| Crystal | Space group | Case | Method | Remark | Result |
|---|---|---|---|---|---|
| GaB3N4 | Pm | - | RPA@r2SCAN | - | ΔEf -0.78 eV/atom |
| AlCoRu | Cmcm | - | PBEsol | - | ΔEf -0.17 eV/atom |
| PbBiVO5 | P-1 | at 2.5 GPa | r2SCAN | - | volume per atom 14.9 A^3/atom |
| Au3Ga3SSe5 | Cm | - | r2SCAN | doubtful: it includes the strain energy of another functional's geometry | ΔEf -0.31 eV/atom |
| Ga4In2La2PdPt | C222 | - | r2SCAN+D3(BJ) | - | ΔEf -0.76 eV/atom |
| Lu4O4Se3 | Amm2 | - | PBEsol | - | me* 0.11 m_0 |
| AlCuMo3Nb3 | R3 | - | HSE06 | - | ΔEf -0.03 eV/atom |
| Rb4Ta3NbO12 | Im-3m | - | r2SCAN | - | ΔEf -2.79 eV/atom |
| PdIrGeSi | Cmmm | - | SevenNet-l3i5 (machine-learned potential) | doubtful: it relaxed to a cell whose proportions differ from the given one's by over 8% | ΔEf -0.36 eV/atom |
| AuIn5Sc | P4/mmm | - | r2SCAN | - | 300 K lattice-scattering resistivity in the basal plane 25.76 uOhm cm; phonon-limited resistivity along the c axis at 300 K 45.16 uOhm cm; electron-phonon coupling strength λ 0.778; electron MFP at 300 K 5.180 nm |
| VAl2F4 | I4/mmm | - | MACE-MPA-0 (machine-learned potential) | - | G_VRH 26.17 GPa; Hill Young's modulus EH 67.67 GPa; elastic stiffness c11 141.1 GPa; elastic stiffness c12 33.79 GPa; elastic stiffness c13 23.04 GPa; elastic stiffness c33 74.24 GPa |
| PbV2O6 | C2/m | - | LDA+U | doubtful: it relaxed to a cell whose proportions differ from the given one's by over 8% | volume per atom 14.2 A^3/atom |